DFT results

Al3 Pt2 [#164], off-stoichiometric, +0.2 at.% Al; RPBE + transition-state theory with r2SCAN vibrations (remark: the same calculation in r2SCAN missed its lab check on diffusion in compounds; a lower path may exist); E_a(Pt, ⊥ c, 300 °C) for net transport, non-tracer: 2.30 eV; log10 of the mass-transport (not tracer) diffusion coefficient of Pt in cm²/s at 100 °C in the basal plane: -35.3; log10 of the mass-transport (not tracer) diffusion coefficient of Pt in cm²/s at 300 °C in the basal plane: -24.4; log10 of the mass-transport (not tracer) diffusion coefficient of Pt in cm²/s at 400 °C in the basal plane: -21.4